Simulation summary

HSEsol gives TiZrCa2O6 [P4/mmm] (cell parameters taken from Sr2ZrTiO6) a theoretical band gap of 3.00 eV.